MnFe6Ga6 in Immm; r2SCAN meta-GGA; formation energy: -0.15 eV atom⁻¹
SnCdAg2Te3S in #8; r²SCAN+rVV10; formation energy: -0.26 eV atom⁻¹